DFT results

[DFT (r2SCAN)] GdYN2 [R-3m, rhombohedral] (remark: the magnetic order is undecided): magnetic moment = 1.75 μB/atom